DFT results

With r²SCAN+U+rVV10, we obtain for cubic BAs in F-43m a net spin moment of 0.00 μ_B/atom. Calculations on CsScTe<sub>2</sub> in No. 166 with HSE06 yield a net spin moment of 0.00 μ_B/atom. With r2SCAN, we obtain for TmMgSn in No. 139 (remark: 4f moments left out) a net spin moment of 0.00 μ_B/atom. Calculations on AlSiCN in No. 31 with HSE06 yield a net spin moment of 0.00 μ_B/atom. Calculations on RbBi<sub>2</sub> in No. 227 with r²SCAN+rVV10 yield a net spin moment of 0.00 μ_B/atom. Calculations on thallium(III) oxide in No. 167 with r2SCAN yield a net spin moment of 0.00 μ_B/atom. Calculations on Ag<sub>2</sub>CrO<sub>2</sub> in No. 164 with r²SCAN+U yield a net spin moment of 0.57 μ_B/atom. With r²SCAN+D4, we obtain for Bi4SeS2 in R-3m a net spin moment of 0.00 μ_B/atom. Calculations on CuHgInTe<sub>3</sub> in No. 20 with HSE06+D3 yield a net spin moment of 0.00 μ_B/atom. Calculations on ZrNbN<sub>2</sub> in No. 123 with r2SCAN yield a net spin moment of 0.00 μ_B/atom. Calculations on Ga2SeS in P-3m1 with r²SCAN+rVV10 yield a net spin moment of 0.00 μ_B/atom. Calculations on Tm<sub>2</sub>CuO<sub>4</sub> in No. 14 with r²SCAN+U (remark: 4f moments left out) yield a net spin moment of 0.00 μ_B/atom.